Compound, Space group, System, Method, Remark, Result
SnGe2Se3, "P3m1, trigonal", -, HSE, doubtful: the gap is so narrow that the bands may be crossed or inverted, calculated band gap 0.04 eV
NbTaLiNaO6, "R3, rhombohedral", -, revPBE, -, energy of formation -2.54 eV/atom
GeBi2Te4, "R3m, rhombohedral", "neutral missing Ge atom, 28-atom supercell", PBE0, -, calculated gap between filled and empty levels 0.622 eV
VNa3O4, "I-42m, tetragonal", "(100) surface, 5.0 Å thick film", GGA-PBEsol, -, ionization energy 4.56 eV
Ge3Si12P, P1, middle pair, GGA-PBEsol, doubtful, interaction energy of the pair (negative for attraction) 0.033 eV
ZnMgGe2O6, "R3, rhombohedral", "N-for-O substitution (3-fold site), 1 out of 24", PW91, doubtful: it includes the strain energy of another functional's geometry, substitution energy 4.36 eV
Al2Li3, -, "(10-11)-cut slab, thickness ≈ 11 Å, indexed as {411} in the underlying cubic cell, Cd substituted for the outermost Li", GGA-PBEsol, -, work function 4.14 eV
rock-salt LaTe, "Fm-3m, cubic", "(110) surface, 6.8 Å thick film", GGA-PBEsol, doubtful, density of states within about 0.2 eV of the Fermi level 0.633 states/eV per atom